First-principles data

r2SCAN+rVV10 predicts that Be3Se2S in Cmc21 has a density of 3.72 g/cm³, an energy above competing phases of 15 meV/atom and a cohesive energy of 4.38 eV/atom.
r²SCAN gives YRh3O6 in P212121 a density of 7.32 g/cm³, an energy above competing phases of 2 meV/atom and a cohesive energy of 5.41 eV/atom.
r²SCAN gives monoclinic NbMoO₄ in P2₁ a density of 6.14 g/cm³, an energy above competing phases of 32 meV/atom and a cohesive energy of 6.35 eV/atom.
r2SCAN+rVV10 predicts that monoclinic Cu₃Mg₂VO₆ in C2/m has a density of 4.92 g/cm³, an energy above competing phases of 54 meV/atom and a cohesive energy of 5.13 eV/atom.
r²SCAN predicts that monoclinic Li₈Zr₇N₁₂ in C2/m has a density of 4.89 g/cm³, an energy above competing phases of 21 meV/atom and a cohesive energy of 5.54 eV/atom.
r2SCAN+rVV10 gives CsScO2 in P21/m a density of 5.23 g/cm³ and a cohesive energy of 5.58 eV/atom.
r²SCAN gives trigonal Zr₂TiPb₂C₂ in P3̄m1 a density of 8.82 g/cm³, a cohesive energy of 5.91 eV/atom and a states at Fermi level of 0.361 per eV per atom.
r2SCAN+rVV10 predicts that trigonal In₁₀Ga₄Se₂₁ in P31c has a density of 5.41 g/cm³, an energy above competing phases of 19 meV/atom and a cohesive energy of 3.39 eV/atom.
r2SCAN+rVV10 gives monoclinic PbThO₄ in P2₁/c a density of 9.73 g/cm³, an energy above competing phases of 56 meV/atom and a cohesive energy of 6.06 eV/atom.
r²SCAN predicts that trigonal V₃₆Au₁₂C₂₅ in P31m has a density of 9.13 g/cm³, an energy above competing phases of 27 meV/atom, a cohesive energy of 5.99 eV/atom and a states at Fermi level of 0.60 per eV per atom.
r²SCAN gives hexagonal Pt₂AgB in P6₃/mmc a density of 15.22 g/cm³, an energy above competing phases of 59 meV/atom, a cohesive energy of 5.26 eV/atom and a states at Fermi level of 0.54 per eV per atom.
r2SCAN+U+rVV10 gives monoclinic CaPbBi₂Mn₄Al₂O₁₆ in Pm a density of 6.34 g/cm³ and an energy above competing phases of 43 meV/atom.
r2SCAN+rVV10 gives trigonal HgSn₂Ge₁₂As₂ in P3̄m1 a density of 5.95 g/cm³, an energy above competing phases of 33 meV/atom, a cohesive energy of 3.67 eV/atom and a states at Fermi level of 0.10 per eV per atom.
GGA-PBEsol predicts that triclinic Zn₁₃CrO₁₄ in P1 has a density of 5.63 g/cm³, an energy above competing phases of 72 meV/atom and a states at Fermi level of 0.13 per eV per atom.
r²SCAN gives rhombohedral Sc₇O₃N₄ in R3m a density of 3.91 g/cm³, an energy above competing phases of 274 meV/atom, a cohesive energy of 6.41 eV/atom and a states at Fermi level of 0.39 per eV per atom.
r2SCAN+U+rVV10 predicts that rhombohedral CuTcO₄ in R3̄ has a density of 3.86 g/cm³ and an energy above competing phases of 51 meV/atom.